Computed values

r²SCAN run on NiIrZn₂ in Fm-3m (remark: metallic, and in good metals electrons carry most of the heat) finished: Pugh's ratio B/G = 2.90, compressional wave velocity = 4.83 km/s, S-wave velocity VS = 2.35 km/s, Debye velocity = 2.64 km/s, θ_Debye = 337 K, minimum phonon thermal conductivity = 0.97 W/mK
r2SCAN+rVV10 run on Rb₅K₃H₈ in R-3m finished: mean atoms-in-molecules (AIM) basin volume for Rb = 31.2 Å3, mean atoms-in-molecules (AIM) basin volume for K = 24.6 Å3, mean atoms-in-molecules (AIM) basin volume for H = 20.8 Å3
r2SCAN+rVV10 run on ZnIr₂Te₄ in Fd-3m finished: m*_DOS (electrons) = 2.1 mₑ, electron effective density of states (Nc) at 300 K = 7.4e+19 cm^-3, CB1–CB2 separation = 0.00 eV, hole effective mass mh* = 2.2 mₑ, hole density-of-states effective mass = 11 mₑ, valence band effective density of states Nv at 300 K = 9.5e+20 cm^-3
r²SCAN run on NaVIO₆ in P312 finished: theoretical energy band gap = 0.77 eV
r2SCAN+rVV10 run on C₁₀H₈ClN₃O₂ in P-1 finished: elastic stiffness constant C45 = -0.8 GPa, elastic stiffness constant C46 = 2.9 GPa, elastic stiffness constant C56 = -0.7 GPa
r²SCAN run on Zr₂Ir₃Si in R-3m finished: plasma frequency ωp = 4.37 eV, root-mean-square Fermi velocity = 4.99 ×10⁵ m/s, product of electrical resistivity ρ and carrier mean free path λ = 13.4 ×10⁻¹⁶ Ω m², plasma frequency along the direction where it is lowest = 3.83 eV, plasma frequency along the direction where it is highest = 5.28 eV, figure of merit ρλ along the optimal transport axis = 9.76 ×10⁻¹⁶ Ω m²
r²SCAN run on BaSrSi₄O₄N₄ in P1 finished: Pugh's ratio B/G = 1.93, compressional wave velocity = 6.51 km/s, S-wave velocity VS = 3.60 km/s, Debye velocity = 4.01 km/s, θ_Debye = 503 K, minimum phonon thermal conductivity = 1.4 W/mK
r²SCAN run on Ba₂Ni₃Si₅ in Ibam finished: Ba 5d projected DOS at the Fermi level (states/eV per Ba atom) = 0.31, Ni 3d projected DOS at the Fermi level (states/eV per Ni atom) = 0.46, Si 3p projected DOS at the Fermi level (states/eV per Si atom) = 0.31
r²SCAN run on Ni₂Cu₃Al₃ in P-62m finished: nearest-neighbour Ni–Al distance = 2.40 Å, minimum Cu–Cu interatomic distance = 2.57 Å
HSE06 run on KMoBr6 in C2/c finished: theoretical energy band gap = 0.87 eV
r2SCAN+rVV10 run on Na₃ErCl₆ in P2₁/c finished: K0 = 26 GPa
r2SCAN+rVV10 run on Cd₄Se₃S in Pmn2₁ finished: a-axis hole effective mass = 0.99 mₑ, b-axis hole mass mh,b = 1.1 mₑ, hole mass parallel to the c-axis = 1.4 mₑ
r²SCAN run on La₃InB in Pm-3m finished: La 5d projected DOS at the Fermi level (states/eV per La atom) = 0.92, La 4f projected DOS at the Fermi level (states/eV per La atom) = 0.079, In 5s projected DOS at the Fermi level (states/eV per In atom) = 0.012, In 5p projected DOS at the Fermi level (states/eV per In atom) = 1.19, B 2p projected DOS at the Fermi level (states/eV per B atom) = 0.71
r²SCAN run on Ti₃CrB₄ in Pm finished: density of electronic states at εF = 0.38 per eV per atom
r2SCAN shifted to the HSE06 gap run on MgNb₂Co₃Sb₃ in Cc finished: refractive index extrapolated to infinite wavelength = 4.17, high-frequency relative permittivity = 17.4, index of refraction at 589 nm = 5.90, birefringence Δn at long wavelengths = 0.019, birefringence Δn at 589 nm = 0.214, optical absorption edge at 1 μm⁻¹ (direct transitions only) = 1.72 eV
r²SCAN run on K3ScV2O8 in P-3m1 finished: electron occupation of the 3p subshell per potassium atom = 6.0, occupied K 3p band center relative to the valence band maximum = -11.29 eV, electron occupation of the 3d subshell per scandium atom = 1.2, occupied Sc 3d band center relative to the valence band maximum = -2.67 eV, electron occupation of the 3d subshell per vanadium atom = 3.0, occupied V 3d band center relative to the valence band maximum = -2.89 eV
r²SCAN run on MgPd₁₄Sb in P4/mmm finished: EFG tensor eigenvalue Vzz for Mg = -0.32 ×10²¹ V/m², asymmetry parameter of the electric field gradient at Mg = 0.00, absolute value of the nuclear quadrupole coupling constant of magnesium = 1.52 MHz, max. NQR freq. (Mg) = 0.456 MHz, EFG tensor eigenvalue Vzz for Sb = -3.27 ×10²¹ V/m², asymmetry parameter of the electric field gradient at Sb = 0.00
r²SCAN run on Pt₆AlGe in I-42m finished: Pt 5d projected DOS at the Fermi level (states/eV per Pt atom) = 0.60, Al 3p projected DOS at the Fermi level (states/eV per Al atom) = 0.081, Ge 4s projected DOS at the Fermi level (states/eV per Ge atom) = 0.087, Ge 4p projected DOS at the Fermi level (states/eV per Ge atom) = 0.063
r2SCAN + spin-orbit coupling run on Ba₂(H₂PO₃)₂(C₂O₄) in C2/c finished: hole-band spin splitting = 0.00 meV, α (VB spin splitting) = 0.00 eV Å, conduction band spin-splitting energy = 0.00 meV, spin-splitting coefficient α for conduction electrons = 0.00 eV Å
r²SCAN run on CoPdSb₂ in P-3m1 finished: enthalpy of formation = -0.22 eV/atom
HSE06 run on Li6I5Br in C2/m finished: theoretical Eg^dir = 5.17 eV, theoretical Eg (with SOC) = 4.80 eV, theoretical minimum direct band gap with spin-orbit coupling = 4.80 eV
r²SCAN run on RuRh₄Pd in P4/mmm finished: mean atomic volume = 13.9 Å3/atom
r²SCAN run on La₆Ag₂AuC in P2₁/c finished: enthalpy of formation = -0.30 eV/atom
r²SCAN run on BaCrSe₂F in P2₁/m finished: K0 = 55 GPa